amorphous InGaZnO4 (cooled at 270 K/ps), In atom (neighbours O at 2.04, 2.06, 2.08 and 2.14 Å; nearest metal Ga at 2.87 Å; 2.43 Å from the defect) at an O vacancy (charge +2; the missing O was bonded to 2 In and 1 Ga; nearest metals Ga at 1.9 Å, In at 2.4 Å, In at 2.6 Å, Ga at 3.5 Å and Ga at 3.5 Å) | r²SCAN (remark: not checked against measurements; a learned potential made the glass; without the cell's charged background, about 0.2 eV higher per unit of positive charge; with the core hole its sign may differ) | initial-state In 1s binding-energy shift (relative to its element's mean in the defect-free film): 0.45 eV | initial-state In 1s binding-energy shift (relative to the same atom without the defect): 0.71 eV